According to HSE06, Ba$_{2}$Cu$_{2}$ZrS$_{5}$ [C2/m, #12] has a theoretical band gap of 0.96 eV.